Compound  Case  Theory  Remark  Activation barrier [eV]  Reverse reaction barrier relative to the adsorbed product state [eV]  Energetic span δE, max(E$_{j}$ − E$_{i}$) with state j after state i, desorption included [eV]
otherwise H-terminated Ge(001)-(2×1)  reaction F* + H* → HF(g) (recombinative desorption) at facing atoms of two dimer rows (Ge-F and Ge-H), 2.56 nm² cell  HSE06-D3(BJ)//r2SCAN+rVV10 with a ωB97M-V cluster correction  r2SCAN+rVV10 missed its lab check on barriers; a state with two lone dangling bonds may have a lower, spin-polarized form  2.47  0.62  2.47